C on Si's site near the interface of nitrided SiO2 on the polar faces of 4H-SiC, 3.2 Å into the 4H-SiC from interface 1, the Si face, (0001), of 4H-SiC against nitrided SiO2 by HISS (remark: one site in one model; shallow levels aren't counted) -> trap charge state in equilibrium with E_F at E_v of 4H-SiC 1 e, q(E_F = E_C), 4H-SiC -1 e